Computed values

Task: estimate the r²SCAN+rVV10 result for a (011)-oriented surface of O5Sc2Sr2 (No. 46) (remark: may be polar).
Answer: surface energy 1.45 J/m²

Task: estimate the r²SCAN, against HSE06's band edges result for interstitial Pd in SrPdTeO6 (P312).
Answer: defect's donor level, below the conduction-band bottom 1.16 eV, defect's acceptor level, above the valence-band top 3.13 eV and defect's deepest level, from the nearer band edge 1.59 eV